Calculated properties

B2Fe2Ho [I4/mmm] / HSE06 hybrid DFT / average DOS within approximately ±0.2 eV of the Fermi level: 0.270 states/eV per atom / electron spin polarization in an energy window around EF: -32.93 % / maximum atom-resolved spin moment: 3.988 Bohr magnetons
(100)-oriented CuLa2Pd2 surface [Immm], 9.1 Å film / HSE06 hybrid DFT / average DOS within approximately ±0.2 eV of the Fermi level: 0.652 states/eV per atom
MgRu2Sn2 [P4/mbm], (100) surface, 11.2 Å film / r2SCAN meta-GGA / average DOS within approximately ±0.2 eV of the Fermi level: 0.602 states/eV per atom
Zn2SSe [Pm], neutral S vacancy (site 4 of 4), 32-atom cell, from the pure elements / PET-OMat-S+D3(BJ) (machine-learned potential) / E_form: 3.9 eV
Ca2MgPd4Sb3 [P-4m2], substitutional cadmium on the calcium site, 1 in 8 / SG4 (remark: doubtful: it includes the strain energy of another functional's geometry) / ΔE_sub: 2.5 eV
AsK2Li [Cmcm], neutral antisite arsenic on the lithium sublattice, 32-atom cell, from the pure elements / GAM (remark: doubtful: it includes the strain energy of another functional's geometry) / E_form: 0.2 eV
YAsTe [P4/nmm], neutral As-on-Te antisite, 48-atom cell, from the pure elements / HSE06 hybrid DFT (remark: doubtful: it includes the strain energy of another functional's geometry) / E_form: 0.6 eV
(100)-oriented Cr2MnO8Ta surface [Cmmm], 9.5 Å film / PBEsol+DMFT (remark: not the ground state) / largest paramagnetic-state d-shell local moment at long times: 3.889 Bohr magnetons / max. instantaneous d moment: 3.971 Bohr magnetons
(010)-oriented CNSTl surface [Pbcm], 13.3 Å film / DFT (PBEsol) / calculated E_gap: 1.8 eV
Ti2NbMn3 [P4/mmm], V substituting for Ti, 1 in 8 / r2SCAN meta-GGA (remark: doubtful) / ΔE_sub: 0.0 eV
CuHf4Rh [P4/mmm], substitutional iron on the copper site, 1 in 4 / r2SCAN meta-GGA / average DOS within approximately ±0.4 eV of the Fermi level: 0.751 states/eV per atom
Li2HgSnTe4 [I-42m] / r²SCANh / calculated largest gap near EF: 1.312 eV / calculated energy separation between the highest filled and lowest empty states: 1.312 eV
Ir7Ta [Fm-3m] / DFT (PBEsol) / average DOS within approximately ±0.4 eV of the Fermi level: 0.736 states/eV per atom
(100)-oriented AlSb surface [P4_2/mnm], 11.2 Å film / r²SCAN+D3(BJ) / ionisation energy: 5.2 eV; vs experimental value: AlSb (F-43m): ionisation energy 5.2 eV
(100)-oriented Ba2HgPSb surface [P2_1/m], 7.6 Å film / DFT (PBEsol) / conduction band minimum below the vacuum level: 2.7 eV
(11-20)-oriented As2K5Rb surface [P3m1], 11.5 Å film / HSE06 hybrid DFT / calculated E_gap: 0.4 eV